{"formula": "monoclinic NiGe(OH)6", "sg": "P21, no. 4", "xc": "r2SCAN+U", "E_f [eV/atom]": -1.30}
{"formula": "Ga8SbBr8Cl7", "sg": "P2", "xc": "rev-vdW-DF2", "E_f [eV/atom]": -0.82}